Calculated properties

Crystal	Functional	Remark	Result
I4/mcm KInTe2(211) on Fm-3m ScN(100)	r²SCAN+rVV10 with HSE06 band edges	-	VBO (KInTe2 relative to ScN) -0.20 eV; CBO (KInTe2 relative to ScN) 0.48 eV
film of ZnSnP2(100) on ZnSnAs2(100), lattice match 2	r²SCAN+rVV10 with dielectric-dependent hybrid r²SCAN band edges	not checked against measurements	VBO (ZnSnP2 relative to ZnSnAs2) -0.40 eV; CBO (ZnSnP2 relative to ZnSnAs2) 0.75 eV
film of CuGaTe2(110) on CdSnAs2(110)	r²SCAN+rVV10	not checked against measurements	VBO (CuGaTe2 relative to CdSnAs2) 0.43 eV; CBO (CuGaTe2 relative to CdSnAs2) 1.04 eV
film of Sb2S3(100) on AlP(110)	r²SCAN+rVV10 with HSE06 band edges	-	VBO (Sb2S3 relative to AlP) -0.20 eV; CBO (Sb2S3 relative to AlP) -0.68 eV